Calculated properties

formula  space group  case  theory  remark  adsorption energy per Cl atom relative to ½ Cl2 (negative = bound, no ZPE) [eV]
cubic CoSi  P213  free-standing 0.62 nm thick (110) film, 12-layer slab, both surfaces Si-terminated, cut 0.58 Å above the underlying Co/Si layer, ordered Cl overlayer at 3.7 atoms/nm² on the upper surface only  RPBE on rescaled r2SCAN geometries  not checked against measurements  -1.71
tetragonal CuAl2  I4/mcm  free-standing 0.99 nm thick (110) film, 9-layer slab, Al-terminated on both sides, outermost Al–Al interlayer spacing 1.35 Å before relaxation, ordered Cl adlayer on the top surface at 4.9 atoms/nm²  RPBE on rescaled r2SCAN geometries  not checked against measurements  -2.23